Task: estimate the DD-RSH-CAM result for a vanadium-on-cadmium substitution in wurtzite CdS (#186).
Answer: nearest-neighbour V–S distance, charge state +1 2.35 Å, distance of the V atom from the lattice site, charge +1 0.01 Å, nearest-neighbour V–S distance, charge state 0 2.47 Å and distance of the V atom from the lattice site, charge 0 0.12 Å